Calculated properties

Zn2Se3O (space group Pn-3m) by mBEEF (remark: doubtful: the cell and its end members may not have kept one structure) => energy of mixing from ZnO2 and ZnSe2 in the Fm-3m structure 85.18 meV/atom
Zn2SeO3 (space group Pn-3m) by r2SCAN (remark: doubtful: the cell and its end members may not have kept one structure) => energy of mixing from ZnO2 and ZnSe2 in the Fm-3m structure 158.1 meV/atom